formula, symmetry, case, functional, result
zinc blende AlP, F-43m, vanadium substitutional on aluminum, "the study of a defect (r2SCAN, along one configuration coordinate)", full width at half height of the defect luminescence band at 300 K 0.27 eV; Huang-Rhys factor of the defect 4.4
α-GeS, -, antimony substitutional on sulfur (Sb_S), "the study of a defect (r2SCAN+rVV10, along one configuration coordinate)", full width at half height of the defect luminescence band at 300 K 0.25 eV; Huang-Rhys factor of the defect 10.9
Al3InP4, P-43m, mercury substitutional on aluminum (Hg_Al), "the study of a defect (r2SCAN, along one configuration coordinate)", full width at half height of the defect luminescence band at 300 K 0.18 eV
24R-SiC, -, cadmium substitutional on silicon (Cd_Si), "the study of a defect (r2SCAN, along one configuration coordinate)", full width at half height of the defect luminescence band at 300 K 0.33 eV; Huang-Rhys factor of the defect 2.3
Al4Y4O11, P1, cobalt substitutional on aluminum (Co_Al), "the study of a defect (r2SCAN, along one configuration coordinate)", full width at half height of the defect luminescence band at 300 K 0.61 eV; Huang-Rhys factor of the defect 18.2
Bi12SnO20, I23, Al on Sn's site, "the study of a defect (r2SCAN, along one configuration coordinate)", full width at half height of the defect luminescence band at 300 K 0.51 eV; Huang-Rhys factor of the defect 12.8
HgMgSi2As4, I-4, manganese substitutional on silicon (Mn_Si), "the study of a defect (r2SCAN, along one configuration coordinate)", full width at half height of the defect luminescence band at 300 K 0.29 eV; Huang-Rhys factor of the defect 12.3
V2Ba2O7, P-1, arsenic substitutional on oxygen (As_O), "the study of a defect (r2SCAN, along one configuration coordinate)", full width at half height of the defect luminescence band at 300 K 0.56 eV; Huang-Rhys factor of the defect 13.6
ZnCaOS, P6_3mc, nitrogen substitutional on sulfur (N_S), "the study of a defect (r2SCAN, along one configuration coordinate)", full width at half height of the defect luminescence band at 300 K 0.61 eV; Huang-Rhys factor of the defect 32.2
HgCd2Se3, Cc, Ge on Se's site, "the study of a defect (r2SCAN+rVV10, along one configuration coordinate)", full width at half height of the defect luminescence band at 300 K 0.25 eV; Huang-Rhys factor of the defect 16.6
Mg2TeSe, R3m, germanium substitutional on selenium (Ge_Se), "the study of a defect (r2SCAN+rVV10, along one configuration coordinate)", full width at half height of the defect luminescence band at 300 K 0.58 eV; Huang-Rhys factor of the defect 70.6
C6H12O, Pc, As on O's site, "the study of a defect (r2SCAN+rVV10, along one configuration coordinate)", full width at half height of the defect luminescence band at 300 K 0.68 eV; Huang-Rhys factor of the defect 3.7
PaLi3S4, P2/c, scandium substitutional on protactinium (Sc_Pa), "the study of a defect (r2SCAN, along one configuration coordinate)", full width at half height of the defect luminescence band at 300 K 0.47 eV; Huang-Rhys factor of the defect 19.8
YAl7N8, Cm, Fe on Al's site, "the study of a defect (r2SCAN, along one configuration coordinate)", full width at half height of the defect luminescence band at 300 K 0.54 eV; Huang-Rhys factor of the defect 8.6
Al4C2SeS, I-4, magnesium substitutional on aluminum (Mg_Al), "the study of a defect (r2SCAN, along one configuration coordinate)", full width at half height of the defect luminescence band at 300 K 0.34 eV; Huang-Rhys factor of the defect 5.3
Ag2S3, Fdd2, tin substitutional on sulfur (Sn_S), "the study of a defect (r2SCAN+rVV10, along one configuration coordinate)", full width at half height of the defect luminescence band at 300 K 0.24 eV; Huang-Rhys factor of the defect 8.2